DFT results

| Crystal | Space group | System | observed | Method | Remark | Magnetic moment per atom [μ_B/atom] |
|---|---|---|---|---|---|---|
| CoFe | Cmme | - | CoFe (Pm-3m): saturation moment per atom = 2.4 μB (nearly complete atomic order) | GGA-PBEsol | - | 2.15 |
| Co10Pd5Ni | Pm | - | - | RPBE | - | 1.27 |
| cubic Laves phase Co₂Ti | - | - | - | GGA-PBEsol | - | 0.00 |
| AlAuFeMn | F-43m | at the lattice parameters of MnFeNiAl | - | GGA-PBE | - | 1.14 |
| ReTi₂WS₈ | P-6m2 | biaxially strained by +1.6% in the (0001) plane | - | DFT-LDA | - | 0.00 |
| CrGeTe₃ | - | nanosheet | - | RPBE | - | 0.60 |
| VTi₃O₈ | P-4m2 | - | - | RPBE | - | 0.08 |
| Pt₃V₂SSe₉ | P3m1 | - | - | PBE+D3(BJ) | - | 0.17 |
| CoW₁₅ | Pm-3m | - | - | r²SCAN | - | 0.13 |
| CuZnO₂ | P4/mmm | at the lattice parameters of ZnCdO₂ | - | PW91 | - | 0.00 |
| Ru4Mn3 | R3 | at 10 GPa | - | GGA-PBE | - | 0.52 |
| FePtPdNi | P2/m | +3% uniaxial strain along [100] | - | GGA-PBEsol | - | 1.10 |
| FePdNi2 | P4/mmm | - | - | LDA (VWN) | - | 1.14 |
| KFeZr2F11 | C2/m | - | - | PBE+U | - | 0.27 |
| Heusler FeCo2In | Fm-3m | - | - | r²SCAN | - | 1.37 |
| FeAlF5 | Immm | +2.25% uniaxial strain along [010] | - | PBE+U | - | 0.57 |
| fcc Fe | Fm-3m | - | Fe (fcc, Fm-3m): saturation moment per atom = 2.5 μB (film, metastable fcc, epitaxial, high-spin, lattice constant 3.65 A) | GGA-PBE | not the ground state | 1.02 |
| La2FeAlO6 | Fm-3m | at 2.5 GPa | - | r²SCAN+rVV10 | - | 0.50 |
| Co₈WNbTi₂ | Pmm2 | biaxially strained by +1% in the (010) plane | - | GGA-PBEsol | doubtful | 0.22 |
| AgFeSbO4 | P4322 | - | - | r²SCAN | - | 0.00 |
| Mn₂LuCsO₆ | P-6m2 | pressurized to 6 GPa | - | GGA-PBE | - | 0.57 |
| O3-type CrNaO₂ | - | [1-100] axis strained uniaxially by -3% | - | r²SCAN | not the ground state | 0.75 |
| Ti2AlSe4 | Fd-3m | at 9 GPa | - | SCAN | doubtful | 0.37 |
| NiCoO₄ | R-3m | - | - | WC | - | 0.16 |